First-principles data

According to r2SCAN+rVV10, MgGaAsTe [#29] has a static εr of 10. According to r2SCAN+U, with HSE06's ε∞, MnTi2O5 [Cmcm] has a static εr of 24. At the r2SCANh level, CdGa12P12S [#146] shows a static εr of 11. Experimentally, MgTi2O5 (pseudobrookite type, Cmcm) has a static permittivity of 16 (ceramic, 293 K, at 1 MHz). At the r²SCAN level, magnesium dititanate [#9] shows a static εr of 31. According to r²SCAN, Zn4Si8O17(BO3)2 [#1] has a static εr of 5. At the r²SCAN level, LaGaAs2 [#36] shows a static εr of 26. At the HSE06 level, TiWO5 [#129] shows a static εr of 19. According to r²SCAN, Sc6WO12 [#148] has a static εr of 30.